Calculated properties

Hf7O8N4 (P1), compare: mixture by LDA against the same mixture -> LDA decomposition energy (compound minus competing-phase mixture) 27 meV atom⁻¹
ordered KTa0.75Nb0.25O3 (R-3m), compare: mixture by LDA against the same mixture -> LDA decomposition energy (compound minus competing-phase mixture) 70 meV atom⁻¹